Computed values

thermal ALD of TaN on N-terminated ε-TaN(10-11) from TaF5, then (CH3)2NNH2, doses: 10 Pa for 2 s then 100 Pa for 10 s, with 5 s purges
functional: a mean-field microkinetic model on optB88-vdW//rev-vdW-DF2 (worse than guessing on published processes)
remark: this model missed its lab check; the model lacks some of a nitride's states, so a lack of growth may be false; no growth of TaN, with solid C favoured; that may be false, as this functional puts deposition too far uphill; not yet steady
net N gain per ALD cycle at a substrate temperature of 300 °C: -0.0053 atoms/nm²
net Ta gain per ALD cycle at a substrate temperature of 300 °C: 0.00 atoms/nm²

thermal ALD of TiN on N/Ti-terminated TiN(100) using TiBr4, H2 and NH3 in sequence, doses: 10 Pa for 2 s then 100 Pa for 10 s then 100 Pa for 10 s, with 5 s purges
functional: a mean-field microkinetic model on optB88-vdW//rev-vdW-DF2 (worse than guessing on published processes)
remark: this model missed its lab check; the model lacks some of a nitride's states, so a lack of growth may be false; no growth of TiN; that may be false, as this functional puts deposition too far uphill
net N gain per ALD cycle at a substrate temperature of 400 °C: 0.0057 atoms/nm²
net Ti gain per ALD cycle at a substrate temperature of 400 °C: 0.0057 atoms/nm²